Task: estimate the r2SCAN on r2SCAN+rVV10 geometries result for reacted SiMe2Cl2 (split into C2H6ClSi (on Hf and O) and Cl (on Hf)) on pristine monoclinic HfO2(-111) (surface coverage 0.76 nm⁻²) (remark: other products may be lower).
Answer: ΔE_vac relative to the adsorbate-free surface -0.31 eV

Q: What does r2SCAN on r2SCAN+rVV10 geometries give for intact adsorbed ZrCp(NMe2)3 on TMS-functionalized α-cristobalite SiO2(101) with 2.4 O-TMS and 2.4 OH per nm² (surface coverage 0.61 nm⁻²) (remark: one of several forms of this termination)?
A: The ΔE_vac relative to the adsorbate-free surface is 0.11 eV.